Calculated properties

crystal  symmetry  theory  remark  mean distance from the Te site to its 4 nearest neighbours [Å]
orthorhombic ZnTeO<sub>4</sub>  Pnma  DFT-PBE  doubtful  1.859
monoclinic MgZnTe<sub>2</sub>  Cm  DFT-r2SCAN  -  2.726
monoclinic Mg<sub>2</sub>HgZnTe<sub>4</sub>  Cm  DFT-PBEsol  -  2.759
monoclinic CdHg<sub>2</sub>Zn<sub>5</sub>Te<sub>8</sub>  Pm  DFT (LDA)  -  2.674
monoclinic HgZn<sub>5</sub>Te<sub>6</sub>  Pm  DFT-r2SCAN  -  2.682
monoclinic MgHg<sub>3</sub>Te<sub>4</sub>  Pm  DFT-r2SCAN  -  2.836